Mo₂O₃ (dimolybdenum trioxide) in R3̄c by r2SCAN+U => degree of elongation of the equilibrium particle shape 1, particle flatness (Wulff model) 1.12, largest {hkl} Wulff area fraction 54 %, weighted surface energy of the Wulff shape 1.62 J/m2, formation energy of a 5-nanometer particle -1.766 eV per atom, particle sphericity from the Wulff construction 0.91
Y5SnS4 in I4/m by r2SCAN+rVV10 => net magnetic moment μ 0.00 μ_B/atom
Hg₂NpO₄ in C2/c by r2SCAN+rVV10 => net magnetic moment μ 0.00 μ_B/atom
CeNi2As2 in I4/mmm by DFT-r2SCAN => mean atomic volume 16.7 Å3/atom
ScSb₂₄As₇S₄₈ in Cm by r2SCAN+D4 => net magnetic moment μ 0.00 μ_B/atom
Nb₃Sb₂Te₅ in I4̄3m, neutral Te vacancy, Te-rich regime by r2SCAN+rVV10 => formation enthalpy 2.97 eV
Bi3Sb in R3m by r2SCAN+D4 => density 8.97 g cm⁻³, E_hull (compound itself excluded from the hull) 9 meV atom⁻¹, DOS at the Fermi level 0.06 per eV per atom
Zr₂WSi₂ in P4/mbm by DFT-r2SCAN => density 8.24 g cm⁻³, E_hull (compound itself excluded from the hull) 27 meV atom⁻¹, cohesion energy 6.51 eV per atom, DOS at the Fermi level 0.28 per eV per atom